Calculated properties

compound  space group  system  theory  remark  result
VSnS4  P2/m  -1.5% biaxial strain in the (100) plane  PBE+D3(BJ)  -  electronic DOS in a window of about ±0.2 eV centered on the Fermi energy 0.448 states/eV per atom; spin polarisation near the Fermi level 62.93 %; maximum site-projected spin moment 0.788 Bohr magnetons; strain energy 4.542 meV atom⁻¹; mean in-plane stress σ∥ (positive = tensile) -2.344 GPa
C54 titanium disilicide  -  under an applied pressure of 3 GPa  DFT-r2SCAN  -  electronic DOS in a window of about ±0.2 eV centered on the Fermi energy 0.337 states/eV per atom
GeTi3C3Sn  P3m1, #156  -  rVV10  -  electronic DOS in a window of about ±0.2 eV centered on the Fermi energy 0.576 states/eV per atom
SrGaAl2Si  P-3m1, #164  -  DFT-r2SCAN  -  electronic DOS in a window of about ±0.2 eV centered on the Fermi energy 0.293 states/eV per atom
Ru4Ir  P-3m1, #164  -1.5% [0001] uniaxial strain  DFT-PBE  -  electronic DOS in a window of about ±0.2 eV centered on the Fermi energy 0.821 states/eV per atom; strain energy 5.948 meV atom⁻¹; uniaxial stress (tension positive) -9.012 GPa
CsCl-type RhIn  Pm-3m  -  DFT-PBEsol  -  electronic DOS in a window of about ±0.2 eV centered on the Fermi energy 0.565 states/eV per atom; average band velocity magnitude at EF 3.841 10⁵ m/s
CsCl-type ScAl  -  (001) in-plane biaxial strain of +2.4%  DFT-PBE  -  electronic DOS in a window of about ±0.2 eV centered on the Fermi energy 0.445 states/eV per atom; average band velocity magnitude at EF 4.537 10⁵ m/s; strain energy 4.243 meV atom⁻¹; mean in-plane stress σ∥ (positive = tensile) 1.543 GPa
WVSe4  P-6m2  -2.25% uniaxial strain along [1-100]  PBE+D3(BJ)  -  electronic DOS in a window of about ±0.2 eV centered on the Fermi energy 0.268 states/eV per atom; spin polarisation near the Fermi level -22.58 %; maximum site-projected spin moment 0.820 Bohr magnetons; strain energy 5.288 meV atom⁻¹; uniaxial stress (tension positive) -3.801 GPa
Cu3PBi  P-6m2, #187  -  rev-vdW-DF2  -  electronic DOS in a window of about ±0.2 eV centered on the Fermi energy 0.518 states/eV per atom
NiZn  P4/mmm  on the lattice of PdZn  RPBE  -  electronic DOS in a window of about ±0.2 eV centered on the Fermi energy 0.405 states/eV per atom; average band velocity magnitude at EF 6.243 10⁵ m/s; Voigt–Reuss–Hill shear modulus 32.64 GPa; maximum site-projected spin moment 0.000 Bohr magnetons; transverse elastic wave velocity in the polycrystal 2.170 km s⁻¹; Debye characteristic temperature from elastic data 292.4 K
Hg3STe2  P-3m1, #164  -  DFT-PBEsol  -  electronic DOS in a window of about ±0.2 eV centered on the Fermi energy 0.486 states/eV per atom
palladium disulfide (PdS2)  I41/amd, #141  -  DFT-PBE  -  electronic DOS in a window of about ±0.2 eV centered on the Fermi energy 0.738 states/eV per atom
LiTaNCl  P-6m2  -  WC  -  electronic DOS in a window of about ±0.2 eV centered on the Fermi energy 0.526 states/eV per atom
AgInBi  Imm2  +2% uniaxial strain along [010]  WC  -  electronic DOS in a window of about ±0.2 eV centered on the Fermi energy 0.419 states/eV per atom; average band velocity magnitude at EF 9.451 10⁵ m/s
CoNiSn2  Pmm2, #25  +2.4% strain along [100], no Poisson relaxation  DFT (LDA)  -  electronic DOS in a window of about ±0.2 eV centered on the Fermi energy 0.672 states/eV per atom; average band velocity magnitude at EF 2.721 10⁵ m/s; spin polarisation near the Fermi level -48.37 %; maximum site-projected spin moment 0.378 Bohr magnetons
Nd2NiO4  I4/mmm, #139  under an applied pressure of 9 GPa  r²SCAN+rVV10  not the ground state; doubtful  electronic DOS in a window of about ±0.2 eV centered on the Fermi energy 0.282 states/eV per atom; spin polarisation near the Fermi level 99.55 %